DFT results

crystal & symmetry & case & theory & result \\
\hline
intermetallic TiW$_{4}$ & C2/m & (100)-oriented surface, t$_{film}$ = 19.2 Å & DFT-PBE & work function 4.4 eV \\
HfTiGe2Si2 & F222 & (110) surface, 6.5 Å film & DFT-PBE & density of states within about 0.2 eV of the Fermi level 0.468 states/eV per atom \\
ZnTe & I-4m2 & under +1.5% of biaxial strain in the (001) plane & DFT-PBEsol & lattice constant a 4.356 Å; lattice constant c 5.933 Å \\
intermetallic BaAl$_{4}$ & I4/mmm & (100)-oriented surface, t$_{film}$ = 4.5 Å & DFT-PBEsol & surface energy 0.9 J/m2 \\
GeSi2C2Sn & P3m1 & - & PET-MAD-S 1.6 (machine-learned potential) & formation energy 0.4 eV/atom \\
NbWSSe3 & P3m1 & I substituting for S, 1 in 4 & PBE+D3(BJ) & density of states within about 0.4 eV of the Fermi level 0.358 states/eV per atom \\
lead germanide PbGe$_{7}$ & Pmm2 & neutral Li at an interstitial site, lead-rich, 32 atoms/cell & DFT-PBEsol & formation energy -0.1 eV \\
hafnium zirconium oxide HfZr$_{3}$O$_{8}$ & Pmm2 & neutral O monovacancy (site 5 of 6), 24-atom supercell, referenced to the pure elements & MACE-MPA-0+D3(BJ) (machine-learned potential) & formation energy 5.9 eV \\